{"compound": "MgAl5(010)", "space_group": "No. 12", "system": "thickness t = 8.8 Å", "method": "r2SCAN meta-GGA", "γ_surf [J m-2]": 0.97}
{"compound": "LaMn2Si2(101)", "space_group": "No. 139", "system": "thickness t = 11.3 Å", "method": "GGA-PBE", "mean nearest-neighbor separation [Å]": 2.499, "geometric slab thickness excluding atomic radii [Å]": 10.17, "separation of the closest pair of atoms [Å]": 2.320}
{"compound": "hcp Co(0001)", "system": "thickness t = 4.0 Å", "method": "DFT-LDA", "mean density of states in a window of roughly ±0.2 eV centred on E_F [states/eV per atom]": 0.893, "spin polarisation near the Fermi level [%]": -60.92, "largest local spin magnetic moment μ_spin [Bohr magnetons]": 1.696}
{"compound": "Be3ZnSTeSe2", "space_group": "No. 8", "method": "GGA-PBE", "volume per atom [Å3/atom]": 19.4}
{"compound": "BiSbSe3", "space_group": "No. 160", "system": "free-standing 2D crystal, 2 layers thick", "method": "PBE+D3(BJ)", "energy of cleavage [J m-2]": 0.41}
{"compound": "Hf2Nb4B3C2", "space_group": "No. 5", "method": "GGA-PBEsol", "theoretical E_g [eV]": 0.00}
{"compound": "ZrN", "system": "thin film exposing the (10-10) face, approximately 8 Å thick, with Nb on the outermost Zr sites", "method": "GGA-PBE", "vacuum work function [eV]": 3.54}
{"compound": "rock-salt AgBr", "space_group": "No. 225", "observed": "band gap 2.68 eV", "method": "HSE06 hybrid DFT", "theoretical E_g [eV]": 2.04}
{"compound": "alpha-Al2O3(0001)", "space_group": "No. 167", "system": "thickness t = 8.7 Å", "observed": "Al2O3 (R-3c): mean surface energy 1 J/m² (from equilibrium with liquid nickel, sessile drop)", "method": "GGA-PBEsol", "γ_surf [J m-2]": 1.77}
{"compound": "Y2Sc3N5", "space_group": "I4/mmm", "system": "(110) surface, 9.3 Å film", "method": "PW91", "CBM depth below vacuum [eV]": 2.86}
{"compound": "GeSb2STe3", "space_group": "R3m", "method": "LDA (VWN)", "remark": "doubtful: the gap is so narrow that the bands may be inverted", "directionally averaged hole effective mass (harmonic mean) [m_0]": 0.092}
{"compound": "1T-SnS2", "system": "free-standing 2D crystal, 4 layers thick", "observed": "SnS2 (P-3m1): ionisation energy 6.44 eV (single crystal, 300 K, slight surface contamination, possible band bending, XPS)", "method": "PBE+D3(BJ)", "ionization potential [eV]": 6.62}